aqueous-phase [Cu(NH3)(OH)(H2O)3]+, square pyramidal, doublet / ωB97M-V/SMD//B3LYP-D4 with no outer waters / WBI of the Cu–N bond to ammonia 0.26 / copper–hydroxo Wiberg bond order (WBO) 0.35 / smallest Cu–O(water) Wiberg bond index (WBI) 0.06 / highest WBI among the Cu–H2O bonds 0.14